At the MS-B86bl level, Mg$_{2}$Rh$_{4}$AlSi in No. 123 (remark: doubtful: it includes the strain energy of another functional's geometry) shows an E$_{mix}$ (ref. MgRh$_{2}$Si and MgRh$_{2}$Al, both Fm$\bar{3}$m) of -37.60 meV/atom.